Simulation summary

* Ba3La4O9 in R32: PBEsol mean atomic volume 19.2 Å^3/atom
* orthorhombic ordered Ge0.75Si0.25 in Pmma, No. 51, +1.5% biaxial strain in the (010) plane: rVV10 mean atomic volume 23.8 Å^3/atom
* tetragonal Ta2Ir in I4/mmm, No. 139: optPBE-vdW mean atomic volume 17.2 Å^3/atom
* cubic Mo6CuAg in Pm-3, No. 200: PBEsol mean atomic volume 14.9 Å^3/atom